We ran DFT-PBEsol on CoIn2Na3O6 (space group C2/m) (remark: doubtful) and found that its orientationally averaged effective hole mass (harmonic average) is 4.991 m_0.
When 3R-molybdenum(IV) selenide is calculated with PET-MAD-S 1.6+D3(BJ) (machine-learned potential), the bulk modulus B_0 is 42 GPa. As measured, MoSe2 (P63/mmc) has a bulk modulus of 45.7 GPa.
When AlCoLiNaO4 (space group Cm) is calculated with DFT-r2SCAN, the theoretical band-gap energy is 2.16 eV.
We ran DFT-r2SCAN on the (11-20) surface of NaCrSe2 (space group R-3m) (7.6 Å film) (remark: doubtful: it includes the strain energy of another functional's geometry) and found that its surface energy σ is 0.74 J/m2.
We ran MACE-MPA-0+D3(BJ) (machine-learned potential) on substitutional Al on the Zn site (Al_Zn) in zinc germanium dinitride (space group R3m) (1 out of 7) and found that its substitution energy is -2.68 eV.
We ran DFT-HSE06 on the (010) facet of anduoite (ruthenium diarsenide) (d_slab = 12.3 Å) and found that its VBM depth below vacuum is 5.55 eV.
We ran rSCAN on substitutional N on the O site (N_O) (next to 1 Cd and 3 Zn) in ordered Cd0.5Zn0.5O (space group P3m1) (dopant: N, 25%) (remark: doubtful) and found that its net spin magnetisation per cell is 0.987 Bohr magnetons and its highest spin moment of any atom is 0.675 Bohr magnetons.
We ran DFT-PBEsol on a neutral interstitial H atom (H_i) in RuHf (space group Cmmm) (biaxial ε_∥ = -2% on (110), 32 atoms/cell) and found that its mean density of states in a window of roughly ±0.4 eV centred on E_F is 0.300 states/eV per atom.
When substitutional Al on the Pb site (Al_Pb) in Ge2PbC3 (space group P3m1) (1 out of 4) is calculated with DFT-PBEsol, the mean density of states in a window of roughly ±0.4 eV centred on E_F is 0.211 states/eV per atom.
When a neutral Al-on-N antisite defect (Al_N) (next to 6 Al) in Al2GaN3 (space group P-3m1) (cell size N_atoms = 24) is calculated with DFT-r2SCAN, the average outward relaxation of the first-neighbor shell around the defect is 0.166 Å and the maximum atomic displacement in the host lattice is 0.178 Å.
When the (11-20) surface of CuGaTe2 (space group R-3m) (8.1 Å film) is calculated with rSCAN, the mean density of states in a window of roughly ±0.2 eV centred on E_F is 0.417 states/eV per atom.
We ran DFT-PBE on a neutral Co vacancy (V_Co) in CoFeCrSi (space group F-43m) (cell size N_atoms = 32) (remark: doubtful) and found that its average outward relaxation of the first-neighbor shell around the defect is -0.101 Å and its maximum atomic displacement in the host lattice is 0.140 Å.
When the (010) surface of SiGeO4 (space group Cmmm) (6.2 Å film) is calculated with LAK, the VBM depth below vacuum is 8.41 eV.
We ran DFT-PBEsol on zirconium orthogermanate (100) (space group C2/m) (d_slab = 5.6 Å) and found that its surface energy σ is 0.67 J/m2.
When a (010) slab of ordered Mg0.5Zn0.5O (~11 Å slab cut parallel to the {10-10} planes of the hexagonal parent structure) is calculated with MS2, the CBM depth below vacuum is 3.36 eV.
When ordered WS0.25Se1.75 (space group Cm) is calculated with rev-vdW-DF2, the enthalpy of formation is -0.60 eV/atom.